Q: What does PBEsol on HSE06 geometries give for beryllium on the boron site adjacent to beryllium on the boron site in cubic BN (charge -1, spin 1/2, about C2v symmetry, nucleus: B with 4 N at 1.49 to 1.58 Å, 1.49 Å from the atom with the most spin, mean of 2 alike)?
A: The isotropic ¹¹B hyperfine coupling a is -8.49 MHz, the axial ¹¹B hyperfine coupling b (A∥ = a + 2b) is 1.04 MHz, the quadrupole coupling eQVzz/h of ¹¹B is -0.72 MHz and the net spin on the atom (in its Voronoi cell) is 0.000 electrons.